BiLa4Sb2Te (P2/m); r2SCAN+rVV10; σ_abs/V for a small spherical nanoparticle in water at λ = 400–700 nm: 11 μm²/μm³; σ_abs/V for a small spherical nanoparticle in water at λ = 700–1350 nm: 3.3 μm²/μm³
PdIr3Ti4 (Pmma); DFT (r2SCAN); σ_abs/V for a small spherical nanoparticle in water at λ = 400–700 nm: 11 μm²/μm³; σ_abs/V for a small spherical nanoparticle in water at λ = 700–1350 nm: 5.0 μm²/μm³
PtMoNb6 (I4/mmm); DFT (r2SCAN); σ_abs/V for a small spherical nanoparticle in water at λ = 400–700 nm: 11 μm²/μm³; σ_abs/V for a small spherical nanoparticle in water at λ = 700–1350 nm: 3.0 μm²/μm³
Al3Hf3C5 (P63/mmc); DFT (r2SCAN); σ_abs/V for a small spherical nanoparticle in water at λ = 400–700 nm: 12 μm²/μm³; σ_abs/V for a small spherical nanoparticle in water at λ = 700–1350 nm: 8.8 μm²/μm³
CoMnB (Fmmm); DFT (r2SCAN); σ_abs/V for a small spherical nanoparticle in water at λ = 400–700 nm: 12 μm²/μm³; σ_abs/V for a small spherical nanoparticle in water at λ = 700–1350 nm: 4.6 μm²/μm³
ZnAu3Cu3 (P63/m); DFT (r2SCAN); σ_abs/V for a small spherical nanoparticle in water at λ = 400–700 nm: 24 μm²/μm³; σ_abs/V for a small spherical nanoparticle in water at λ = 700–1350 nm: 1.8 μm²/μm³
ZnRu5Y6 (Cmmm); DFT (r2SCAN); σ_abs/V for a small spherical nanoparticle in water at λ = 400–700 nm: 19 μm²/μm³; σ_abs/V for a small spherical nanoparticle in water at λ = 700–1350 nm: 5.8 μm²/μm³
Au2La3N (Cmcm); DFT (r2SCAN); σ_abs/V for a small spherical nanoparticle in water at λ = 400–700 nm: 28 μm²/μm³; σ_abs/V for a small spherical nanoparticle in water at λ = 700–1350 nm: 7.3 μm²/μm³
Rh2MoTi3 (P4/mmm); DFT (r2SCAN); σ_abs/V for a small spherical nanoparticle in water at λ = 400–700 nm: 11 μm²/μm³; σ_abs/V for a small spherical nanoparticle in water at λ = 700–1350 nm: 3.5 μm²/μm³
In3ZnY2 (Pmm2); DFT (r2SCAN); σ_abs/V for a small spherical nanoparticle in water at λ = 400–700 nm: 13 μm²/μm³; σ_abs/V for a small spherical nanoparticle in water at λ = 700–1350 nm: 5.4 μm²/μm³
PdMgCa2Ba (P4/mmm); DFT (r2SCAN); σ_abs/V for a small spherical nanoparticle in water at λ = 400–700 nm: 38 μm²/μm³; σ_abs/V for a small spherical nanoparticle in water at λ = 700–1350 nm: 7.7 μm²/μm³
ZnAg2Mg6 (P-3m1); DFT (r2SCAN); σ_abs/V for a small spherical nanoparticle in water at λ = 400–700 nm: 8.1 μm²/μm³; σ_abs/V for a small spherical nanoparticle in water at λ = 700–1350 nm: 2.3 μm²/μm³
GaCuPdMn (F-43m); DFT (r2SCAN); σ_abs/V for a small spherical nanoparticle in water at λ = 400–700 nm: 27 μm²/μm³; σ_abs/V for a small spherical nanoparticle in water at λ = 700–1350 nm: 5.1 μm²/μm³
Al4GaRhY (P4/mmm); DFT (r2SCAN); σ_abs/V for a small spherical nanoparticle in water at λ = 400–700 nm: 13 μm²/μm³; σ_abs/V for a small spherical nanoparticle in water at λ = 700–1350 nm: 6.2 μm²/μm³
Al3IrCa2 (R-3m); DFT (r2SCAN); σ_abs/V for a small spherical nanoparticle in water at λ = 400–700 nm: 24 μm²/μm³; σ_abs/V for a small spherical nanoparticle in water at λ = 700–1350 nm: 5.4 μm²/μm³
IrCrTaTi (F-43m); DFT (r2SCAN); σ_abs/V for a small spherical nanoparticle in water at λ = 400–700 nm: 8.4 μm²/μm³; σ_abs/V for a small spherical nanoparticle in water at λ = 700–1350 nm: 2.3 μm²/μm³